Formula & Symmetry & Case & Method & Volume [Å³/atom] \\
\hline
monoclinic CaCo2SiO6 & Pm & - & r2SCAN+U & 9.2 \\
K3AgCr2O8 & P-3m1 & - & r2SCAN+rVV10 & 15.3 \\
Ba2Cd(BO3)2 & C2/m & - & r²SCAN & 13.6 \\
orthorhombic IrPS & Pmn2_1 & - & r²SCAN & 15.7 \\
hexagonal Zr2NiAs2 & P6_3/mmc & - & GGA-PBE & 17.7 \\
cubic CsCu2As & Fd-3m & - & HSEsol & 34.3 \\
orthorhombic Sr4AgPSe2 & Cmcm & nonmagnetic calculation & r²SCAN & 31.3 \\
Fe6GaAl & P4/mmm & - & GGA-PBE & 12.2 \\